First-principles data

Compound  Symmetry  Theory  Calculated Eg^dir [eV]  Calculated Eg (with SOC) [eV]
Ga11BiBa2O20  Cm  HSE06 hybrid DFT  4.96  4.61